Calculated properties

Gd2BiO2 (I4/mmm) by MVS => average DOS within approximately ±0.2 eV of the Fermi level 0.127 states/eV per atom, spin polarisation near the Fermi level -3.99 %, largest local magnetic moment (spin contribution) 6.757 μ_B
SnHfMoS6 (No. 156), at 2 GPa by r²SCAN+SOC => average DOS within approximately ±0.2 eV of the Fermi level 0.185 states/eV per atom
Ni2CuSe6 (C2/m), +2% uniaxial strain along [010] by GGA-PBEsol => average DOS within approximately ±0.2 eV of the Fermi level 0.562 states/eV per atom
Y2Hf2Ir3 (R-3m) by HSE => average DOS within approximately ±0.2 eV of the Fermi level 0.258 states/eV per atom
MgCo4In3 (No. 123) by r²SCAN => average DOS within approximately ±0.2 eV of the Fermi level 0.398 states/eV per atom
Ca2ZnIn2 (No. 12) by r²SCAN+SOC => average DOS within approximately ±0.2 eV of the Fermi level 0.523 states/eV per atom
LaAlSi2 (No. 164) by r²SCAN => average DOS within approximately ±0.2 eV of the Fermi level 0.290 states/eV per atom
Ta4Mn (No. 87), on the lattice of Ta4Mo by AM05 => average DOS within approximately ±0.2 eV of the Fermi level 0.934 states/eV per atom
MnNiZn4Cd2 (No. 123) by EV93 => average DOS within approximately ±0.2 eV of the Fermi level 0.383 states/eV per atom, spin polarisation near the Fermi level -14.40 %, largest local magnetic moment (spin contribution) 3.339 μ_B
Ag4PbBi (No. 216) by LDA => average DOS within approximately ±0.2 eV of the Fermi level 0.382 states/eV per atom
SrIrNiBiSb (P4/nmm) by SG4 => average DOS within approximately ±0.2 eV of the Fermi level 0.730 states/eV per atom
RuSe4 (C2/m), +1.5% biaxial strain in the (001) plane by OFR2 => average DOS within approximately ±0.2 eV of the Fermi level 0.305 states/eV per atom
1T-zirconium ditelluride, +2% uniaxial strain along [11-20] by rev-vdW-DF2 => average DOS within approximately ±0.2 eV of the Fermi level 0.321 states/eV per atom, mean magnitude of the group velocity on the Fermi surface 4.533 10⁵ m/s, ΔE vs. the undeformed cell 2.280 meV per atom, uniaxial tensile stress (negative in compression) 1.293 GPa
U2CoC2 (I4/mmm) by MGGAC => average DOS within approximately ±0.2 eV of the Fermi level 1.241 states/eV per atom
Fe3CoN4 (No. 215), +0.5% biaxial strain in the (001) plane by LAK => average DOS within approximately ±0.2 eV of the Fermi level 0.370 states/eV per atom
Ni2Cu4Al (No. 160), -0.8% biaxial strain in the (0001) plane by GGA-PBEsol => average DOS within approximately ±0.2 eV of the Fermi level 0.636 states/eV per atom, largest local magnetic moment (spin contribution) 0.270 μ_B, ΔE vs. the undeformed cell 1.567 meV per atom, mean in-plane stress σ_∥ (positive = tensile) -2.749 GPa